Simulation summary

Q: What does r²SCAN give for La2NP (P2/c, monoclinic) (at 600 kelvin)?
A: The lattice thermal conductivity within one 100 nm grain (a) is 1.1 W/(m K), the lattice thermal conductivity within one 100 nm grain (b) is 0.99 W/(m K) and the lattice thermal conductivity within one 100 nm grain (c) is 1.9 W/(m K).

Q: What does r2SCAN+rVV10 give for CaPSbSrZn (Cmc21, orthorhombic) (at 600 kelvin)?
A: The lattice thermal conductivity within one 100 nm grain (a) is 1.1 W/(m K), the lattice thermal conductivity within one 100 nm grain (b) is 0.52 W/(m K) and the lattice thermal conductivity within one 100 nm grain (c) is 0.63 W/(m K).

Task: estimate the r²SCAN result for double perovskite NbO6Sr2Yb (at 300 kelvin).
Answer: lattice thermal conductivity within one 100 nm grain (a) 2.3 W/(m K), lattice thermal conductivity within one 100 nm grain (b) 2.2 W/(m K) and lattice thermal conductivity within one 100 nm grain (c) 2.3 W/(m K)

Q: What does r2SCAN+rVV10 give for O13Sc2Te5 (P-1, triclinic) (at 300 kelvin)?
A: The lattice thermal conductivity within one 100 nm grain (a) is 2.1 W/(m K), the lattice thermal conductivity within one 100 nm grain (b) is 1.5 W/(m K) and the lattice thermal conductivity within one 100 nm grain (c) is 1.3 W/(m K).

Task: estimate the r2SCAN+rVV10 result for Ba2IP7 (P21/m, monoclinic) (at 300 kelvin).
Answer: lattice thermal conductivity within one 100 nm grain (a) 1.1 W/(m K), lattice thermal conductivity within one 100 nm grain (b) 1.1 W/(m K) and lattice thermal conductivity within one 100 nm grain (c) 1.0 W/(m K)

Task: estimate the r2SCAN+U result for AgAlF6Ni (P-31c, trigonal) (at 300 kelvin).
Answer: lattice thermal conductivity within one 100 nm grain (a) 2.5 W/(m K), lattice thermal conductivity within one 100 nm grain (b) 2.5 W/(m K) and lattice thermal conductivity within one 100 nm grain (c) 0.96 W/(m K)

Task: estimate the r2SCAN+rVV10 result for BaCu2S3SeSn (P1, triclinic) (at 300 kelvin).
Answer: lattice thermal conductivity within one 100 nm grain (a) 0.94 W/(m K), lattice thermal conductivity within one 100 nm grain (b) 0.71 W/(m K) and lattice thermal conductivity within one 100 nm grain (c) 1.1 W/(m K)

Task: estimate the r2SCAN+rVV10 result for CaLa2Se4 (I-42d, tetragonal) (at 300 kelvin).
Answer: lattice thermal conductivity within one 100 nm grain (a) 1.2 W/(m K), lattice thermal conductivity within one 100 nm grain (b) 1.2 W/(m K) and lattice thermal conductivity within one 100 nm grain (c) 1.3 W/(m K)

Q: What does r²SCAN give for N12NpPa6 (R-3, rhombohedral) (at 600 kelvin)?
A: The lattice thermal conductivity within one 100 nm grain (a) is 3.3 W/(m K), the lattice thermal conductivity within one 100 nm grain (b) is 3.3 W/(m K) and the lattice thermal conductivity within one 100 nm grain (c) is 3.6 W/(m K).

Task: estimate the r²SCAN result for Li2PtF6 (P42/mnm) (at 300 K).
Answer: lattice thermal conductivity within one 100 nm grain (a) 2.7 W/(m K), lattice thermal conductivity within one 100 nm grain (b) 2.7 W/(m K) and lattice thermal conductivity within one 100 nm grain (c) 2.3 W/(m K)

Task: estimate the r2SCAN+rVV10 result for alpha-NaFeO2-type BiKSe2 (at 300 kelvin).
Answer: lattice thermal conductivity within one 100 nm grain (a) 1.8 W/(m K), lattice thermal conductivity within one 100 nm grain (b) 1.8 W/(m K) and lattice thermal conductivity within one 100 nm grain (c) 1.2 W/(m K)

Q: What does r²SCAN give for lead(IV) oxide (Pnma, orthorhombic) (at 300 kelvin)?
A: The lattice thermal conductivity within one 100 nm grain (a) is 2.8 W/(m K), the lattice thermal conductivity within one 100 nm grain (b) is 4.9 W/(m K) and the lattice thermal conductivity within one 100 nm grain (c) is 4.0 W/(m K).

Q: What does r²SCAN give for monoclinic silicon diphosphate (at 600 kelvin)?
A: The lattice thermal conductivity within one 100 nm grain (a) is 4.5 W/(m K), the lattice thermal conductivity within one 100 nm grain (b) is 3.4 W/(m K) and the lattice thermal conductivity within one 100 nm grain (c) is 3.7 W/(m K).

Q: What does r2SCAN+rVV10 give for K2NiAs2 (Cmcm) (at 300 K)?
A: The lattice thermal conductivity within one 100 nm grain (a) is 0.74 W/(m K), the lattice thermal conductivity within one 100 nm grain (b) is 0.69 W/(m K) and the lattice thermal conductivity within one 100 nm grain (c) is 1.3 W/(m K).

Task: estimate the r2SCAN+U result for CrO4ScZn (Imma, orthorhombic) (at 600 kelvin).
Answer: lattice thermal conductivity within one 100 nm grain (a) 6.0 W/(m K), lattice thermal conductivity within one 100 nm grain (b) 6.5 W/(m K) and lattice thermal conductivity within one 100 nm grain (c) 6.0 W/(m K)

Task: estimate the r2SCAN+rVV10 result for NiPt2Se6 (C2/m, monoclinic) (at 300 kelvin).
Answer: lattice thermal conductivity within one 100 nm grain (a) 1.0 W/(m K), lattice thermal conductivity within one 100 nm grain (b) 20 W/(m K) and lattice thermal conductivity within one 100 nm grain (c) 9.4 W/(m K)